Formula	System	Theory	Remark	Segregation energy from its most stable site in bulk Cu (negative if bound) (most stable site) [eV]
O at the Σ5(001) twist GB in fcc Cu	with 1.56 solute atoms per square nanometre	GGA-PBEsol	the same calculation in r2SCAN missed its lab check	-0.82